DFT results

## Mo1 Ni3 Pt4 (space group C2/m), Au-for-Ni substitution (Au_Ni) (next to 4 Mo and 8 Pt), substitution level 1/12
PBEsol results
remark: doubtful: it relaxed to a cell whose proportions differ from the given one's by over 8%
substitutional energy: 1.2 eV

## C1 Hf2 N4 Ti3 (space group I4mm), O-for-N substitution (O_N) (site 2 of 4), substitution level 1/20
OFR2 results
remark: doubtful: it includes the strain energy of another functional's geometry
substitutional energy: -1.1 eV

## fluorite-type PtSn2 (space group Fm-3m), Y substituting for Pt, 1 in 8
r2SCAN+SOC results
remark: doubtful: it includes the strain energy of another functional's geometry
substitutional energy: 2.0 eV

## ordered Mg0.4Cd0.6S0.6Se0.4 (space group Cm), P-for-S substitution (P_S) (next to 1 Cd and 3 Mg), substitution level 1/9
PBEsol results
substitutional energy: 3.1 eV

## As4 Ca3 Cu2 Ni2 (space group P-3m1), Ti-for-Ca substitution (Ti_Ca) (next to 6 As and 6 Cu), substitution level 1/9
r2SCAN results
substitutional energy: 2.1 eV

## RhCu3Al6 (space group P3m1), Sn substituting for Al (site 1 of 6), 1 in 18
MACE-MPA-0 (machine-learned potential) results
substitutional energy: 0.8 eV

## Cd1 Cu2 Ge1 Se2 Te2 (space group C2), Pb-for-Ge substitution (Pb_Ge), substitution level 1/4
PET-OMAD-S (machine-learned potential) results
substitutional energy: 0.4 eV

## diiron silicide (Fe2Si) (space group P-3m1), vanadium-for-Fe substitution (next to 2 Fe and 6 Si), substitution level 1/24
r2SCAN results
remark: doubtful: it includes the strain energy of another functional's geometry
substitutional energy: 0.0 eV

## ordered Hf0.5Zr0.5S0.5Se1.5 (space group P-3m1), Sc-for-Hf substitution (Sc_Hf), substitution level 1/8
rVV10 results
substitutional energy: -0.1 eV

## stannite Cu2CdSiTe4 (space group I-42m), Ru-for-Cd substitution (Ru_Cd), substitution level 1/4
r2SCAN results
substitutional energy: 2.4 eV

## Pb2AlTaO6 (space group R-3), Si substituting for Al, 1 in 4
HSE06 results
remark: doubtful: it includes the strain energy of another functional's geometry
substitutional energy: 3.6 eV

## Hf3 N8 Ta1 Zr4 (space group R-3m), Ti-for-Zr substitution (Ti_Zr) (site 1 of 2), substitution level 1/8
SG4 results
substitutional energy: 0.4 eV

## ordered Sn0.125Si0.875 (space group Pmm2), Al-for-Si substitution (Al_Si) (site 4 of 7), substitution level 1/28
r2SCAN results
substitutional energy: 0.3 eV

## Au2 Pd1 Sn3 (space group R-3c), Ni-for-Pd substitution (Ni_Pd), substitution level 1/4
WC results
remark: doubtful: it includes the strain energy of another functional's geometry
substitutional energy: 1.0 eV

## Ag1 La2 Sr1 (space group P4mm), Y-for-Sr substitution (Y_Sr), substitution level 1/8
r2SCAN+SOC results
substitutional energy: 0.1 eV

## Se6 Ta1 Ti1 Zr1, Co-for-Ti substitution (Co_Ti) in a sheet, substitution level 1/4
LDA results
remark: doubtful: it includes the strain energy of another functional's geometry
substitutional energy: 3.3 eV

## 6R-TaS2 (space group R3m), Na substituting for Ta (site 2 of 2), 1 in 8
rVV10 results
substitutional energy: 3.1 eV

## Br2 Cl4 Cs2 Sn1 (space group I4/mmm), Te-for-Br substitution (Te_Br), substitution level 1/8
r2SCAN+D3(BJ) results
remark: doubtful: it includes the strain energy of another functional's geometry
substitutional energy: 2.9 eV

## B2 ruthenium monoaluminide, Pd-for-Ru substitution (Pd_Ru), substitution level 1/16
PBEsol results
substitutional energy: -1.0 eV

## BC8 elemental silicon, substitutional Rh atom (Rh_Si), substitution level 1/64
SevenNet-l3i5 (machine-learned potential) results
substitutional energy: -1.3 eV

## Al2 Ti1 (space group C2/m), Pb-for-Ti substitution (Pb_Ti), substitution level 1/18
vdW-DF-C09 results
remark: doubtful: it includes the strain energy of another functional's geometry
substitutional energy: 3.4 eV

## Ga2Al3N5 (space group I-4m2), Pb substituting for Al (site 1 of 2), 1 in 15
HSE06 results
remark: doubtful: it includes the strain energy of another functional's geometry
substitutional energy: 6.9 eV

## Ag1 S4 Y1 Zr1 (space group Imma), As-for-S substitution (As_S) (next to 1 Ag, 2 Y and 1 Zr), substitution level 1/16
SCAN+rVV10 results
remark: doubtful: it includes the strain energy of another functional's geometry
substitutional energy: 3.2 eV

## Ga1 O6 Sc3 (space group R-3), Sn-for-Ga substitution (Sn_Ga) (site 1 of 2), substitution level 1/4
r2SCAN results
substitutional energy: 3.8 eV